First-principles data

At the a fit to the RPA's screening (on r2SCAN's bands) level, ZnCa4O5 (I4) shows an inverse range of the screening of 1.45 Å⁻¹.
At the a fit to the RPA's screening (on r2SCAN's bands) level, Sn2O3 (R-3) shows an inverse range of the screening of 1.25 Å⁻¹.